DFT results

Calculations on the reaction SiH2Cl* + H* → SiH2* + HCl(g) (elimination from an adsorbed fragment; the group's Cl leaves with the other site's H, and its Si atom bonds to that site) at two neighbouring rebonded atoms at a step's foot (Si-SiH2Cl and Si-H) on otherwise hydrogen-terminated Si(001) 2x1 surface with rebonded SB-type steps (4.73 nm² surface cell) with transition-state theory on r²SCAN+rVV10 (remark: not checked against measurements) yield a base-10 logarithm of the barrier-crossing rate constant in s⁻¹ at 400 °C of -7.6, a base-10 logarithm of the barrier-crossing rate constant in s⁻¹ at 600 °C of -2.9, a base-10 logarithm of the barrier-crossing rate constant in s⁻¹ at 800 °C of 0.1 and a base-10 logarithm of the barrier-crossing rate constant in s⁻¹ at 1000 °C of 2.2.

Calculations on the reaction AsH3(g) → AsH2* + H* (dissociative adsorption) at neighbouring atoms of two dimers in one row (bare Ge and bare Ge) on clean Si(001)-(2×1) surface (2.36 nm² surface cell) with transition-state theory on rev-vdW-DF2//r²SCAN+rVV10 (remark: r2SCAN+rVV10 missed its lab check on barriers; a state with two lone dangling bonds may have a lower, spin-polarized form) yield a common logarithm of the rate constant in s⁻¹ for the adsorbed reactant to cross the barrier at 800 °C of 10.5 and a common logarithm of the rate constant in s⁻¹ for the adsorbed reactant to cross the barrier at 1000 °C of 10.8.

With transition-state theory on ωB97M-V//r²SCAN+rVV10, we obtain for the reaction O-Hf(MeCp)2(OMe)* + H2O → O-Hf(MeCp)2(OH)* + MeOH (co-reactant's ligand exchange; following O-H* + Hf(MeCp)2Me(OMe) → O-Hf(MeCp)2(OMe)* + CH4; the grafted Hf is bonded to one O of the surface) on α-cristobalite SiO$_2$(101) with 4.9 Q3 silanols (single Si-OH) per nm² (1.63 nm² surface cell) (remark: r2SCAN+rVV10 missed its lab check on barriers; a higher saddle may lie on the way) a common logarithm of the rate constant in s⁻¹ for the adsorbed reactant to cross the barrier at 300 °C of -0.2 and a common logarithm of the rate constant in s⁻¹ for the adsorbed reactant to cross the barrier at 400 °C of 1.6.